Formula	Space group	System	Method	Remark	Result
orthorhombic Ti4SmN6	Cmcm, #63	-	DFT-r2SCAN	-	enthalpy of formation -1.79 eV atom⁻¹
tetragonal Nb4TlO5F	P4/mmm, #123	-	DFT-r2SCAN	-	cell volume per atom 13.4 A^3/atom
La2Pt3Si5	Ibam	-	DFT-r2SCAN	-	magnetization M 0.00 Bohr magnetons per atom
monoclinic SbO2F	Cc, #9	temperature: 300, mass of: Sb, mass: 20.0	Boltzmann equation in r2SCAN, with Sb's mass set to 20	-	relative coherence contribution to the lattice thermal conductivity at 300 K (BTE, r2SCAN, one element's mass changed) 3.00 %; Γ_4ph/Γ_total of heat-carrying phonons at 300 K (r2SCAN, BTE, mass of one element changed) 6.0 %; mean free path above which phonons carry half of the heat at 300 K (Boltzmann transport equation, r²SCAN, altered mass for one element) 25.6 nm; a-axis lattice thermal conductivity κ_lat at 300 K with mass substitution on one element (r2SCAN, phonon BTE) 14.64 W/mK; κl,b (300 K, BTE, r2SCAN, mass substitution on one element) 10.81 W/mK; κph ∥ c (300 K, phonon BTE, DFT-r2SCAN, modified mass for one element) 12.82 W/mK
rhombohedral ordered Hg0.2Cd0.8S	R3m, #160	(11-20) face	DFT-r2SCAN	-	ionization energy 6.08 eV
BaIn2Al2	I4/mmm	-	DFT-r2SCAN	-	magnetization M 0.00 Bohr magnetons per atom
hexagonal Ga3MgSc5	P63/mcm, #193	-	DFT-r2SCAN	the magnetic order is undecided	maximum atomic magnetic moment μ_max 0.28 Bohr magnetons; magnetisation μ0M 0.09 T; spin polarization ratio at the Fermi energy (absolute value) 66 %; energy of the lowest non-ferromagnetic order relative to the ferromagnetic state -1 meV per magnetic atom
Ba2PCl	R-3m	-	DFT-r2SCAN	-	enthalpy of formation -1.97 eV atom⁻¹
KGdCuO3	C2/m	-	r2SCAN+U	-	IR intensity of the strongest mode 558 km/mol per formula unit; total IR intensity per unit volume 38.11 km/mol per Å³; fraction of the total IR intensity in the strongest line 17 %; highest Γ-point phonon frequency without LO–TO splitting 611 cm⁻¹
tetragonal ordered InAs0.5P0.5	I-42d, #122	-	perturbation theory (r2SCAN)	-	clamped-ion permittivity ε∞ used for AMSET transport calculations 11.0
rhombohedral gadolinium gallium borate	R32, #155	-	DFT-r2SCAN	the magnetic order is undecided	maximum atomic magnetic moment μ_max 6.89 Bohr magnetons; magnetisation μ0M 0.42 T; energy of the lowest non-ferromagnetic order relative to the ferromagnetic state 0.0 meV per magnetic atom
rhombohedral Ga4C3	R-3m, #166	(0001) face	DFT-r2SCAN	-	ionization energy 3.50 eV